Q: What does r2SCAN give for Ca2Cu2SbP (P-6m2)?
A: The calculated energy gap including spin-orbit interaction is 0.00 eV.

Task: estimate the r2SCAN result for Pd4Ag2Au5 (P-1).
Answer: Pd 4d PDOS at EF (states/eV/Pd atom) 0.32, Ag 4d PDOS at EF (states/eV/Ag atom) 0.044 and Au 5d PDOS at EF (states/eV/Au atom) 0.079

Q: What does r2SCAN give for Mg3Pd4Zn4 (I4/mmm)?
A: The imaginary part of the interband dielectric function at 3 eV is 6.3 and the imaginary part of the interband dielectric function at 5 eV is 4.8.

Q: What does r2SCAN give for LaHfPd2 (R-3m)?
A: The mean atomic volume is 23.0 Å³/atom.